DFT results

short-circuited CoSi2(001)/Hf0.5Zr0.5O2(001)/CoSi2(001) capacitor with a ferroelectric Pca2_1 film and Si-terminated electrodes, 8 cation planes thick, ordered alloy, fluorite-type CoSi2 strained to fit the film, abrupt single-domain model, polarization counted from cubic fluorite, with 1/2 O removed and 1/2 F added for each outermost cation at its top interface, polarized away from the top interface, planes counted from the interface that the polarization points away from / r2SCAN+rVV10 (remark: not checked against measurements; the electrode is strained by up to 5.1%) / PDOS of cation plane 7 at the Fermi level 0.0043 per eV per cation / PDOS of cation plane 8 at the Fermi level 0.12 per eV per cation
zero-bias junction of w-Zn0.67Mg0.33O(0001) with Al-terminated IrAl(001) on both sides, 8 cation planes thick, ordered alloy with zigzag chains of the rarer cation, CsCl-type IrAl strained to fit the film, single domain, planes counted from the interface that the polarization points away from / r2SCAN+rVV10 (remark: not checked against measurements; the electrode is strained by up to 6.2%; an interface reacted) / PDOS of cation plane 7 at the Fermi level 0.0099 per eV per cation / PDOS of cation plane 8 at the Fermi level 0.046 per eV per cation
ferroelectric Pca2_1 ZrO2(001) film sandwiched between Ru(0001) electrodes under short-circuit conditions, 8 cation planes thick, hcp Ru strained to fit the film, abrupt single-domain model, polarization counted from cubic fluorite, polarized from bottom to top, with one O moved from the film's outermost layer into the electrode at the top interface, one per 80 Å², neutral cell, planes counted from the interface that the polarization points away from / r2SCAN+rVV10 (remark: not checked against measurements; the electrode is strained by up to 5.5%) / PDOS of cation plane 7 at the Fermi level 0.0069 per eV per cation / PDOS of cation plane 8 at the Fermi level 0.13 per eV per cation
zero-bias junction of w-ZnO(0001) with Ti-terminated TiN(111) on both sides, 8 cation planes thick, rock-salt TiN strained to fit the film, single domain, planes counted from the interface that the polarization points away from / r2SCAN+rVV10 (remark: not checked against measurements; an interface reacted) / PDOS of cation plane 7 at the Fermi level 0.026 per eV per cation / PDOS of cation plane 8 at the Fermi level 0.11 per eV per cation
TiN/o-Hf0.5Zr0.5O2/TiN stack in short circuit ((001)-oriented Pca2_1 film, Ti-terminated (111) electrodes), 8 cation planes thick, ordered alloy, rock-salt TiN strained to fit the film, abrupt single-domain model, polarization counted from cubic fluorite, with 1/2 O removed and 1/2 F added for each outermost cation at its top interface, polarized toward the top interface, planes counted from the interface that the polarization points away from / r2SCAN+rVV10 (remark: not checked against measurements) / PDOS of cation plane 7 at the Fermi level 0.052 per eV per cation / PDOS of cation plane 8 at the Fermi level 0.26 per eV per cation
ferroelectric Pca2_1 Hf0.5Zr0.5O2(001) film sandwiched between Ni(111) electrodes under short-circuit conditions, 8 cation monolayers, chemically ordered, fcc Ni epitaxially strained to the ferroelectric, atomically sharp interfaces, monodomain, P referenced to the Fm-3m fluorite phase, layers counted along P / r2SCAN+rVV10 (remark: not checked against measurements) / PDOS of cation plane 7 at the Fermi level 0.0039 per eV per cation / PDOS of cation plane 8 at the Fermi level 0.067 per eV per cation
zero-bias junction of w-Al0.67Sc0.33N(0001) with Ti-terminated TiN(111) on both sides, 8 cation planes thick, ordered alloy with zigzag chains of the rarer cation, rock-salt TiN strained to fit the film, abrupt single-domain model, polarized from bottom to top, with one added N atom in the layer of cation plane 6 from the bottom, one per 55 Å², neutral cell, planes counted from the interface that the polarization points away from / r2SCAN+rVV10 (remark: not checked against measurements; the electrode is strained by up to 5.6%) / PDOS of cation plane 7 at the Fermi level 0.0095 per eV per cation / PDOS of cation plane 8 at the Fermi level 0.038 per eV per cation